We ran r2SCAN on CuSc (space group Cmcm) and found that its states at the Fermi level per eV per atom of its element (Sc 3d) is 1.06 and its states at the Fermi level per eV per atom of its element (Cu 3d) is 0.064. We ran r2SCAN+rVV10 on IPoSc (space group Pmmn) and found that its hole density of states mass is 1.0 m_e, its effective density of valence states at 300 K is 2.6e+19 per cm³ and its distance to the next valence band is 0.41 eV. When C16H14F2N2O2 (space group P-1) is calculated with r2SCAN+rVV10, the nearest neighbours (H–N) is 1.02 Å, the nearest neighbours (C–H) is 1.08 Å, the nearest neighbours (C–O) is 1.23 Å, the nearest neighbours (C–F) is 1.37 Å and the nearest neighbours (C–C) is 1.39 Å. We ran r2SCAN on B3GeTa4 (space group P63/mmc) and found that its permittivity at 633 nm (ε1) is 3.3 and its permittivity at 633 nm (ε2) is 18. When AuBi8Ni3 (space group R-3) is calculated with r2SCAN, the formation energy is 0.04 eV per atom. We ran r2SCAN on Ni7Sc2 (space group P63/mmc) and found that its mean Bader basin volume (Sc) is 10.6 Å³ and its mean Bader basin volume (Ni) is 13.4 Å³. We ran r2SCAN on GaGeY2 (space group Amm2) and found that its mean Bader charge (Y) is 1.54 e, its mean Bader charge (Ga) is -1.35 e and its mean Bader charge (Ge) is -1.73 e. When Ga3NbSc2 (space group Cmmm) is calculated with r2SCAN, the formation energy is -0.49 eV per atom.